{"formula": "TiHfSSe3", "sg": "P3m1, no. 156", "case": "Cl replacing Se (site 3 of 3), 1 in 12", "xc": "optB88-vdW", "DOS near E_F (about ±0.4 eV) [states/eV per atom]": 0.265}
{"formula": "Ni2Co2Si7Ge", "sg": "Fmm2, no. 42", "case": "Cu replacing Si (site 1 of 5), 1 in 14", "xc": "LDA", "DOS near E_F (about ±0.4 eV) [states/eV per atom]": 0.326}
{"formula": "barium strontium platinum arsenide BaSrPt2As2", "sg": "P-3m1, no. 164", "case": "neutral Ba on the Sr site, 24-atom cell", "xc": "LDA", "remark": "doubtful", "DOS near E_F (about ±0.4 eV) [states/eV per atom]": 0.518}
{"formula": "SnGe3", "sg": "R3m", "case": "under +0.5% of biaxial strain in the (0001) plane ({111} on the underlying cubic axes)", "xc": "MS2", "DOS near E_F (about ±0.4 eV) [states/eV per atom]": 0.059}
{"formula": "PtNi3Al4 intermetallic", "sg": "P4/mmm, no. 123", "xc": "PBE", "DOS near E_F (about ±0.4 eV) [states/eV per atom]": 0.418}
{"formula": "ordered Hf0.5Zr0.5", "sg": "P-6m2, no. 187", "case": "under +2% of biaxial strain in the (0001) plane", "xc": "PBEsol", "DOS near E_F (about ±0.4 eV) [states/eV per atom]": 0.968}
{"formula": "titanium aluminum nitride Ti2AlN", "sg": "P63/mmc, no. 194", "case": "neutral O interstitial defect, 32-atom cell", "xc": "r2SCAN", "DOS near E_F (about ±0.4 eV) [states/eV per atom]": 0.413}
{"formula": "FeCo3PtNi3 intermetallic", "sg": "Pmm2, no. 25", "case": "Ir replacing Co (site 2 of 2), 8.33% Ir", "xc": "PBEsol", "DOS near E_F (about ±0.4 eV) [states/eV per atom]": 1.168, "spin polarization P close to the Fermi level [%]": -47.43, "total spin moment per cell [μ_B]": 38.16, "largest local spin magnetic moment μ_spin [μ_B]": 2.711}
{"formula": "Co3AlFe2 intermetallic", "sg": "P-3m1, no. 164", "xc": "WC", "DOS near E_F (about ±0.4 eV) [states/eV per atom]": 0.481, "spin polarization P close to the Fermi level [%]": -18.68, "largest local spin magnetic moment μ_spin [μ_B]": 2.757, "enthalpy of mixing ΔH_mix from the Pm-3m end members CoFe and CoAl [meV atom⁻¹]": -21.37}
{"formula": "GePb2", "sg": "I-4m2, no. 119", "case": "neutral Ge vacancy, 30-atom cell", "xc": "optB88-vdW", "DOS near E_F (about ±0.4 eV) [states/eV per atom]": 0.405}
{"formula": "ordered Sn0.375Si0.125Ge0.5", "sg": "Fmm2, no. 42", "xc": "r2SCAN", "DOS near E_F (about ±0.4 eV) [states/eV per atom]": 0.046, "enthalpy of mixing ΔH_mix from the Pmma end members SnGe and SiGe [meV atom⁻¹]": 22.23}
{"formula": "tantalum niobium hafnium carbide TaNb2HfC3", "sg": "R3m, no. 160", "case": "neutral C vacancy (next to 3 Hf and 3 Ta), 28-atom cell", "xc": "PBE", "DOS near E_F (about ±0.4 eV) [states/eV per atom]": 0.449}